First-principles data

α-cristobalite SiO2(101) at a coverage of 4.9 NH2 nm⁻², band of the symmetric C-H stretch of CH3 bonded to Si (3 modes per cell) at the reacting site after the step N-H* + SiMe3(NMe2) → N-SiMe3* + HNMe2, 1.6 nm² cell; PBEsol (remark: not checked against measurements; one of several forms of this termination; the product may have lower forms; rough, from few k-points); sum of the two in-plane components of the infrared intensity per cell: 16 km/mol